DFT results

formula; system; theory; remark; result
amorphous Si₃N₄ surface with 4.3 NH₂ nm⁻² and 4.3 NH nm⁻²; reaction N-H* + Ir(acac)3 → N-Ir(acac)2* + Hacac (Ir(acac)3 = tris(acetylacetonato)iridium), 2.33 nm² cell; rev-vdW-DF2//r2SCAN+rVV10; "not checked against measurements; its edge-sharing tetrahedra may be unusually reactive; one patch of a glass that a learned potential made; the slab has a lower form"; "reaction energy to the adsorbed products, relative to the separated reactants -0.11 eV; energy of the separated products relative to the separated reactants 1.07 eV; desorption energy of the gaseous by-product 1.18 eV"
clean TiN(100) surface; "reaction Mo(CO)6 → Mo(CO)5* + CO* at a full inhibitor layer of thiophene (bound by thiophene → C4H3S* + ½ H2; 3.9 per nm²), 1.78 nm² cell"; optB88-vdW//r2SCAN+rVV10; "not checked against measurements; from a constrained structure, not a true saddle; the inhibitors move aside, over an unknown barrier"; "ΔETS (vs. separated reactants) 2.05 eV; shift of the transition-state energy by the inhibitor, inhibited less uninhibited surface, each at its best site 2.87 eV"